Simulation summary

Mg1 O8 P2 Sn1 in C2/m (+0.5% (010) biaxial strain) was studied in DFT-r2SCAN, where its CBM effective mass equals 0.57 m_0.
C₄H₂N₄S₄ in C2/c (P = 4.5 GPa) was studied in r²SCAN+D3(BJ) (remark: doubtful: two programs disagree under rVV10), where its CBM effective mass equals 2.31 m_0.
Within DFT (LDA), Ba1 F6 Sn1 in Fm3̄m (-0.8% (111) biaxial strain) is found to have a CBM effective mass of 0.72 m_0.
Within SCAN+rVV10, Au1 Cs5 O2 Te1 in P4/mmm (under uniaxial strain of -1.5% in the [001] direction) is found to have a CBM effective mass of 0.97 m_0.
Ag1 Nb1 O4 Zn1 in I4̄ was studied in DFT (LDA), where its CBM effective mass equals 0.64 m_0.
In6GaP7 in R3 was studied in DFT-PBEsol, where its CBM effective mass equals 0.05 m_0.
ordered Bi₂Se₀.₅S₀.₅Te₂ in C2/m (C2/m ordering, 100% unlike pairs) was studied in rev-vdW-DF2, where its CBM effective mass equals 0.12 m_0.
Within HSEsol, Cd2 Mg3 Se6 Zn1 in P4̄m2 is found to have a CBM effective mass of 0.16 m_0.